DFT results

- In$_{2}$GaTe$_{2}$Se (P-3m1, #164), biaxially strained by +3% in the (11-20) plane: DFT (r2SCAN) (remark: doubtful) density of states within about 0.2 eV of the Fermi level 0.418 states/eV per atom
- Y2PtPdP2 (P-6m2): DFT (PBEsol) density of states within about 0.2 eV of the Fermi level 0.392 states/eV per atom
- Hf2GaC (R-3m): optB86b-vdW density of states within about 0.2 eV of the Fermi level 0.276 states/eV per atom, mean Fermi velocity 6.094 10⁵ m/s
- Mg$_{2}$La$_{2}$Cu$_{2}$Si$_{3}$Ge (C2, #5), in the Mg$_{2}$La$_{2}$Ag$_{2}$Si$_{3}$Ge lattice: DFT (r2SCAN) density of states within about 0.2 eV of the Fermi level 0.419 states/eV per atom
- MoNi$_{6}$Zn (P4/mmm, #123): hybrid DFT (HSE06) (remark: doubtful: the average over energy may be far from the value at the Fermi level itself, and can even change the other way) density of states within about 0.2 eV of the Fermi level 0.229 states/eV per atom
- SnCo$_{3}$Ge$_{2}$ (P6/mmm, #191): PBEsol+SOC density of states within about 0.2 eV of the Fermi level 0.400 states/eV per atom
- Nb$_{2}$Ti$_{2}$CN$_{2}$ (Imm2, #44): hybrid DFT (HSE06) density of states within about 0.2 eV of the Fermi level 0.347 states/eV per atom
- InGaAsSb (R3m): DFT (LDA) density of states within about 0.2 eV of the Fermi level 0.066 states/eV per atom
- ScPt$_{2}$Zn (I4/mmm, #139), -1.5% axial strain in the [100] direction: optB86b-vdW density of states within about 0.2 eV of the Fermi level 0.296 states/eV per atom, mean Fermi velocity 7.274 10⁵ m/s
- Y$_{2}$SnS (R-3m, #166), in the Y$_{2}$GeS lattice: DFT (PBEsol) density of states within about 0.2 eV of the Fermi level 0.488 states/eV per atom, mean Fermi velocity 3.648 10⁵ m/s
- AgCuS (P6$_{3}$/mmc, #194), in the NaCuS lattice: HSE03 density of states within about 0.2 eV of the Fermi level 0.044 states/eV per atom
- A15 Nb$_{3}$Au, biaxially strained by -0.5% in the (110) plane: r2SCAN+SOC density of states within about 0.2 eV of the Fermi level 1.380 states/eV per atom, energy relative to the unstrained cell 0.679 meV/atom, mean in-plane stress, positive in tension -1.377 GPa
- MgCuGa (P-62m, #189), in the MgCuAl lattice: HSEsol+SOC density of states within about 0.2 eV of the Fermi level 0.254 states/eV per atom
- Mg$_{6}$Al$_{2}$N (Fm-3m, #225), in the Mg$_{6}$In$_{2}$N lattice: DFT (PBEsol) density of states within about 0.2 eV of the Fermi level 0.458 states/eV per atom
- YHfCu$_{2}$ (P4/mmm, #123): r2SCAN+SOC density of states within about 0.2 eV of the Fermi level 0.921 states/eV per atom, mean Fermi velocity 2.905 10⁵ m/s
- ZrReSi (P-62m, #189): HSE12s density of states within about 0.2 eV of the Fermi level 0.224 states/eV per atom
- CuInAu$_{2}$Sn$_{2}$ (R3m, #160), in the AgInAu$_{2}$Sn$_{2}$ lattice: DFT (r2SCAN) density of states within about 0.2 eV of the Fermi level 0.324 states/eV per atom, Drude plasma energy (mean over directions) 6.188 eV, Drude plasma energy (in the basal plane) 6.277 eV, Drude plasma energy (along c) 6.006 eV, resistivity times mean free path, ρλ (mean over directions) 13.39 10⁻¹⁶ Ω m², resistivity times mean free path, ρλ (in the basal plane) 13.08 10⁻¹⁶ Ω m²
- Ta$_{2}$RhNiCu$_{2}$Al$_{2}$ (P-4m2, #115), in the Hf$_{2}$RhNiCu$_{2}$Al$_{2}$ lattice: DFT (LDA) density of states within about 0.2 eV of the Fermi level 0.350 states/eV per atom
- Ga$_{2}$AlPN$_{2}$ (P3m1, #156): hybrid DFT (HSE06) density of states within about 0.2 eV of the Fermi level 0.036 states/eV per atom
- W$_{2}$TiSiC$_{4}$ (P3m1, #156), (0001) plane strained biaxially by +2%, remaining dimensions unchanged: HISS density of states within about 0.2 eV of the Fermi level 0.369 states/eV per atom, energy relative to the unstrained cell 15.64 meV/atom, mean in-plane stress, positive in tension 10.01 GPa
- L12 TiPt$_{3}$ (Pm-3m, #221): vdW-DF2 (remark: doubtful) density of states within about 0.2 eV of the Fermi level 0.581 states/eV per atom
- NiCuAl (Imm2, #44), in the PtCuAl lattice: optB86b-vdW density of states within about 0.2 eV of the Fermi level 0.499 states/eV per atom, mean Fermi velocity 6.126 10⁵ m/s
- LaSrSb2As2 (Amm2): DFT (r2SCAN) (remark: doubtful) density of states within about 0.2 eV of the Fermi level 0.275 states/eV per atom
- CoPt$_{3}$ (C2/m, #12), biaxially strained by +1.2% in the (001) plane: PBEsol+SOC density of states within about 0.2 eV of the Fermi level 1.245 states/eV per atom, largest spin moment on one atom 1.995 μB, largest orbital moment on one atom, in size 0.067 μB; vs experiment: unstrained CoPt3 (Cu3Au type, Pm-3m): ordered moment = 1.64 μB (for Co, atomically ordered)
- V2Ni2PtPd (Pmm2): AM05 density of states within about 0.2 eV of the Fermi level 0.820 states/eV per atom
- HfSi$_{2}$ (P6$_{4}$22, #181): DFT (r2SCAN) density of states within about 0.2 eV of the Fermi level 0.328 states/eV per atom
- BaAg2MoS4 (I222): BLYP (remark: not the ground state) density of states within about 0.2 eV of the Fermi level 0.208 states/eV per atom, spin polarisation near the Fermi level 48.29 %, largest spin moment on one atom 1.313 μB
- Zr$_{3}$IrAu$_{2}$Zn$_{3}$ (P-62m, #189), in the Zr$_{3}$IrNi$_{2}$Zn$_{3}$ lattice: BEEF-vdW density of states within about 0.2 eV of the Fermi level 0.772 states/eV per atom
- Ti$_{2}$SnC (R3m, #160): hybrid DFT (HSE06) density of states within about 0.2 eV of the Fermi level 0.300 states/eV per atom, mean Fermi velocity 6.599 10⁵ m/s
- RhZn$_{2}$In (I-4m2, #119): DFT (r2SCAN) density of states within about 0.2 eV of the Fermi level 0.292 states/eV per atom, mean Fermi velocity 7.164 10⁵ m/s, Drude plasma energy (mean over directions) 5.222 eV, Drude plasma energy (in the basal plane) 5.595 eV, Drude plasma energy (along c) 4.382 eV, resistivity times mean free path, ρλ (mean over directions) 13.79 10⁻¹⁶ Ω m²
- HfFe5 (F-43m), +1.2% uniaxial strain along [110]: OFR2 density of states within about 0.2 eV of the Fermi level 0.586 states/eV per atom, spin polarisation near the Fermi level -15.01 %, largest spin moment on one atom 2.949 μB
- CrC (Fm-3m), -1.6% biaxial strain in the (110) plane: optB88-vdW density of states within about 0.2 eV of the Fermi level 0.967 states/eV per atom, mean Fermi velocity 2.581 10⁵ m/s, spin polarisation near the Fermi level 51.60 %, largest spin moment on one atom 1.437 μB